{"formula": "reaction CoCl2 + (CH3)2NNH2 → Co(CH3N(CH3)NH)Cl + HCl in the gas phase", "xc": "ωB97X-D3(BJ)", "newly formed Co–N bond distance in product 1 [Å]": 1.81, "MBO(Co–N) for the new bond in the first product": 1.20, "Hirshfeld charge of Co in the first product [e]": 0.35, "new H–Cl bond length in the second product [Å]": 1.28, "second-product Mayer bond order for the newly created H–Cl bond": 0.99}
{"formula": "the gas-phase protolysis Co(Me-amd)2 + HCOOH → Co(Me-amd)(HCOO) + HMe-amd", "case": "HMe-amd: N,N'-dimethylacetamidine, Me-amd: N,N'-dimethylacetamidinate", "xc": "ωB97X-D3(BJ)", "Co–N interatomic distance for the bond that reacts in the first reactant [Å]": 2.03, "MBO(Co–N) for the reacting bond in the first reactant": 1.08, "Hirshfeld charge of Co in the first reactant [e]": 0.37, "length of the hydrogen–oxygen bond that reacts in the second reactant [Å]": 0.97, "Mayer bond index for the H-O bond that reacts in the second reactant": 0.95}